Calculated properties

With DFT-LDA, we obtain for orthorhombic Ti<sub>2</sub>MoAlN<sub>2</sub> (Imm2) an average volume per atom of 12 Å^3/atom.
Calculations on InAlTe3 (Cc) with HSE06 hybrid DFT yield a calculated energy band gap of 1.6 eV.
Calculations on tetragonal ScTaGa (P4/nmm) with r2SCAN meta-GGA (remark: doubtful) yield a density of states within about 0.2 eV of the Fermi energy of 0.454 states/eV per atom.
Calculations on trigonal Al<sub>2</sub>AsSb (P3m1) (-0.5% equibiaxial strain in (0001)) with TM yield an average volume per atom of 25 Å^3/atom.